Crystal  Symmetry  Theory  Remark  Result
TaZr3Co4  #47  PBEsol  -  density 9.497 g/cm³; mean distance to the nearest neighbour 2.611 Å; lattice constant a 3.064 Å; lattice constant b 4.357 Å; lattice constant c 9.041 Å; mean distance from the Ta site to its 8 nearest neighbours 2.589 Å
NbRu6Si5  #65  r²SCAN+SOC  doubtful: it includes the strain energy of another functional's geometry  formation energy -0.57 eV per atom